Computed values

We ran PBEsol on the band of the O-H stretch of hydrogen-bonded OH bonded to two Hf (the lower in wavenumber of 2 such; one mode per cell) at the reacting site after the step O-H* + MoO2Cl2 → O-MoO2Cl* + HCl on a-HfO₂ (6.7 OH/nm²) (in-plane cell area of 1.2 nm²) (remark: not checked against measurements; one small patch, and a learned potential made the glass; the product may have lower forms; rough, from few k-points) and found that its IIR per cell (in-plane, x + y) is 850 km/mol.
We ran RPBE on Al self-diffusion along the coincidence interface of Al(111) with N-terminated TiN(111) (matched at 13:12 surface cells, rotated by 16.1°, TiN strained by -1.7% and -1.7%) (remark: the same calculation in r2SCAN missed its lab check; an idealized interface; the clean interface may be only metastable) and found that its diffusion activation energy along [1̄01], including any defect formation is 0.79 eV, its diffusion activation energy along [12̄1], including any defect formation is 0.79 eV and its minimum activation energy over directions, referenced to bulk diffusion is -0.45 eV.